VNb2Li3O6 (C2/m) by r2SCAN+U -> density-of-states mass of conduction electrons 9.7 m0, effective conduction band density of states (300 K) 7.6e+20 cm⁻³, E(next same-spin CB) − E(lowest CB) 0.00 eV, valence-band hole effective mass 3.2 m0, valence band DOS mass 6.7 m0, effective density of states for holes at T = 300 K 4.3e+20 cm⁻³
Ca4Pd2Ag5 (P2/m) by DFT (r2SCAN) (remark: metallic, and in good metals electrons carry most of the heat) -> B/G 2.73, speed of sound (longitudinal) 3.68 km s⁻¹, shear wave velocity 1.83 km s⁻¹, Debye-averaged speed of sound 2.05 km s⁻¹, TD 215 K, κ_min 0.51 W m⁻¹ K⁻¹
ZnTl3K3F8 (R-3m) by DFT (r2SCAN) -> density-of-states mass of conduction electrons 3.7 m0, effective conduction band density of states (300 K) 1.8e+20 cm⁻³, splitting between the lowest and second-lowest conduction bands 0.25 eV, valence-band hole effective mass 13 m0, valence band DOS mass 11 m0, effective density of states for holes at T = 300 K 8.9e+20 cm⁻³
GaZnMn4C2 (P-6m2) by DFT (r2SCAN) -> bulk modulus K 149 GPa
PuClF2 (Cmcm) by r2SCAN shifted to the HSE06 gap -> refractive index along the a axis at 589 nm 1.77, refractive index along the b axis at 589 nm 1.88, n (E ∥ c, λ = 589 nm) 1.71
SnAgBa4 (C2/c) by DFT (r2SCAN) -> total ms (with SOC) 0.28 μB per formula unit
Zr3Co8Al (P3m1) by DFT (r2SCAN) -> maximum local spin magnetic moment μ_spin within a sphere 1.71 Bohr magnetons
Nb2CaN4 (Cmcm) by DFT (r2SCAN) -> average Bader charge of Ca 1.49 e, average Bader charge of Nb 2.44 e, average Bader charge of N -1.59 e